DFT results

| Crystal | System | Theory | Remark | Base-10 logarithm of the vapor pressure in Pa at -25 °C |
|---|---|---|---|---|
| solid C8H18Si2 (SMILES C[Si](C)(C)C#C[Si](C)(C)C) | molecular crystal, sp. gr. P21/c, Z(primitive) = 2 | PBE0-D4//rev-vdW-DF2 | the same calculation in rev-vdW-DF2 missed its lab check on differences between like compounds; melting and decomposition are ignored; a very soft mode may overstate the entropy and pressure | 1.0 |